Calculations on a (11-20)-oriented hexagonal As2Te3 surface [P6_3cm] with r2SCAN+rVV10 yield a surface formation energy of 0.3 J m-2.
Calculations on a (102)-oriented orthorhombic TeO2 surface [P2_12_12_1] with r2SCAN+rVV10 yield a surface formation energy of 0.6 J m-2.
With r2SCAN+rVV10, we obtain for the (105) surface of Ba3Mn2Cu4As2Te4 [I4/mmm] a surface formation energy of 0.6 J m-2.
With r2SCAN, we obtain for a (310)-oriented cubic GeF4 surface [I-43m] a surface formation energy of 0.1 J m-2.
Calculations on a (012)-oriented orthorhombic Rb3SbTe4 surface [Pnma] with r2SCAN+rVV10 yield a surface formation energy of 0.3 J m-2.
Calculations on a (110)-oriented orthorhombic ZnVN2 surface [Pna2_1] with r2SCAN yield a surface formation energy of 1.3 J m-2.
With PBEsol, we obtain for a (103)-oriented orthorhombic ZrReN2 surface [Pnma] (remark: perhaps lowered by a distortion) a surface formation energy of 1.6 J m-2.
Calculations on a (10-11)-oriented rhombohedral CuFeF6 surface [R32] with r2SCAN+U (remark: may be polar) yield a surface formation energy of 0.9 J m-2.
Calculations on a (10-10)-oriented hexagonal Hf4FeC3 surface [P6_3/mmc] with r2SCAN yield a surface formation energy of 1.9 J m-2.
With r2SCAN, we obtain for a (001)-oriented tetragonal KBe4P3 surface [P4/mmm] a surface formation energy of 0.4 J m-2.
With r2SCAN, we obtain for a (331)-oriented cubic Ti12Mn12N5 surface [F-43m] a surface formation energy of 2.3 J m-2.
With r2SCAN, we obtain for a (10-10)-oriented hexagonal YRhSb surface [P-62m] a surface formation energy of 1.1 J m-2.